Calculated properties

[DFT (PBEsol)] Cu1 Ga3 Mg2 [Pmm2]: minimum optical phonon frequency ω_min at the Γ point (imaginary modes negative) = 49.69 cm⁻¹
[r2SCAN meta-GGA] As1 Ga5 N1 P3 [R3m]: a = 3.769 Å, unit-cell parameter c = 46.11 Å, mass density = 4.658 g/cm³, average nearest-neighbor distance = 2.246 Å